formula & symmetry & case & theory & remark & substitution energy [eV] \\
\hline
inverse spinel Mg2TiO4 & Imma & P atom occupying an O lattice site (next to 3 Mg and 1 Ti), 1/16 substitution & MACE-MPA-0 (machine-learned potential) & - & 7.33 \\
alpha-MoB2 & - & Na atom occupying a Mo lattice site, 1/18 substitution & HSE06 hybrid DFT & - & 0.59 \\
Ruddlesden–Popper Ba3Sn2O7 & - & Cr atom occupying a Sn lattice site, 1/4 substitution & r²SCAN+rVV10 & doubtful: it includes the strain energy of another functional's geometry & -0.37 \\
Nb2AlC MAX phase & P63/mmc & Sr atom occupying a Nb lattice site, 1/16 substitution & r2SCAN meta-GGA & - & 3.93 \\
Ta4WSe10 & - & Bi substituting for Ta (site 4 of 4) in a sheet, 1 in 8 & MACE-MPA-0 (machine-learned potential) & - & 2.96 \\
CrB-type MnB & - & Zr atom occupying a Mn lattice site, 1/12 substitution & SevenNet-0 (machine-learned potential) & - & -0.10 \\
Hf2InN & R-3m & S substituting for N, 1 in 7 & WC & doubtful: it includes the strain energy of another functional's geometry & 2.23 \\
Ca1 Mn2 O6 Sn1 & R3 & Co atom occupying a Mn lattice site (site 2 of 2), 1/8 substitution & DFT (PBEsol) & doubtful: two programs disagree under PBEsol & 1.72 \\